crystal	symmetry	system	method	result
HfTe2	P-3m1	-	r2SCAN, from the Fermi surface	mean plasma frequency in r2SCAN 2.12 eV
langasite-type TaGa3Sr3Si2O14	-	-	HSE	net magnetic moment 0.00 μB per atom
Ni2Fe7	P-3m1	(01-12) surface	r²SCAN	work function 4.40 eV
GeSiTe3	P-1	(001) surface	r²SCAN	surface energy 0.03 J/m²